compound	system	method	remark	initial-state O 1s binding energy relative to the average for oxygen in the defect-free film [eV]	ΔEB(O 1s, initial state) with respect to the same site in the defect-free cell [eV]
amorphous form of InGaZnO4	O atom (bonded to 1 In, 1 Ga and 2 Zn; 3.00 Å from the defect) at an O vacancy (charge 0; the missing O was bonded to 1 In, 2 Ga and 1 Zn; nearest metals In at 1.6 Å, Zn at 2.0 Å, Ga at 2.3 Å, Ga at 2.5 Å and Ga at 2.8 Å)	r2SCAN	not checked against measurements; a learned potential made the glass; with the core hole its sign may differ	0.71	0.12